Calculated properties

compound, symmetry, method, remark, E_form [eV atom⁻¹]
FePt4Pd4, I4/mmm, r2SCAN meta-GGA, -, -0.15
SnPbHgO2Cl2, "Cm, monoclinic", r2SCAN meta-GGA, -, -1.11
Ca3Ir2Zn3, "Cmcm, orthorhombic", MACE-MPA-0 (machine-learned potential), -, -0.39
La6InPbGe, "P-6, hexagonal", WC, doubtful: it includes the strain energy of another functional's geometry, -0.49